First-principles data

Within HISS, a regular Hf atom (as a self-trapping site) near the interface of amorphous HfO2 on amorphous SiO2 (0.9 Å deep in the a-HfO2 layer measured from interface 2, bonded to 5 O) (remark: one site in one model; shallow levels aren't counted) is found to have a stable charge across the gap of amorphous HfO2 of 0.00 e.

Hf-on-Al substitutional defect near the amorphous HfO2/amorphous Al2O3 heterointerface (5.1 Å deep in the a-Al2O3 layer measured from interface 1, bonded to 5 O) was studied in TASK (remark: one site in one model; shallow levels aren't counted), where its stable charge across the gap of amorphous HfO2 equals 1 e.